PBE0@PBE run on Zn2SSe in P-4m2, +3% biaxial strain in the (100) plane finished: calculated E_gap = 3.07 eV
GGA-PBEsol run on In3AlP2As2 in Cm, #8, +1% biaxial strain in the (001) plane finished: calculated E_gap = 0.49 eV
GW (G₀W₀@PBE) run on Na2S in P63/mmc, at 2 GPa finished: calculated E_gap = 3.39 eV
PBE+U run on cubic CaTiO3 in Pm-3m finished: calculated E_gap = 2.27 eV; vs measured: CaTiO3 (Pnma): band gap = 3.6 eV (approximate)
HSE03 run on YInGa2O6 in R3, #146 finished: calculated E_gap = 3.51 eV
rVV10 run on SnGe3TeSe3 in Pm, #6, +2.4% biaxial strain in the (001) plane finished: calculated E_gap = 0.71 eV
HSE06 hybrid DFT run on Ti2SiO6 in C2, #5 finished: calculated E_gap = 5.46 eV
PBE+D3(BJ) run on ordered AlAs0.5Sb0.5 in P3m1, #156, +2% uniaxial strain along [1-100], other dimensions held finished: calculated E_gap = 0.40 eV